Calculated properties

| crystal | symmetry | system | theory | remark | result |
|---|---|---|---|---|---|
| isoferroplatinum (FePt<sub>3</sub>) | - | at 7.5 GPa | PBEsol+DMFT | not the ground state | largest lasting moment of a d shell in the paramagnet 2.873 μB; largest instantaneous moment of a d shell 3.021 μB |
| trigonal CrN<sub>6</sub>Nb<sub>3</sub>Ti<sub>2</sub> | P3m1 | - | r2SCAN | - | magnetic moment 0.21 μB/atom |